Mo at the (11$\bar{2}$1)[1$\bar{1}$00] symmetric tilt grain boundary in hcp Ru, Ru-site substitution, solute areal density 4.77 nm⁻²
functional: r2SCAN
minimum Mo-Ru distance: 2.52 Å
net Bader charge of the Mo solute atom: 0.85 e
segregation-induced normal expansion of the grain boundary, relative to the undecorated boundary: 0.03 Å